Calculated properties

Task: estimate the DFT (r2SCAN) result for KZrF5 (Immm).
Answer: unit-cell parameter a 4.188 Å, b-axis lattice constant 7.417 Å, unit-cell parameter c 9.118 Å, D_calc 2.642 g/cc, average nearest-neighbor distance ⟨d_NN⟩ 2.084 Å and shortest Zr–neighbor distance in the first coordination shell 1.972 Å

Q: What does hybrid DFT (HSE06) give for La2GeMoO8 (I-4)?
A: The unit-cell parameter a is 5.282 Å, the unit-cell parameter c is 11.70 Å, the D_calc is 5.847 g/cc, the average nearest-neighbor distance ⟨d_NN⟩ is 1.892 Å and the mean La–neighbor distance (8 nearest neighbors) is 2.510 Å.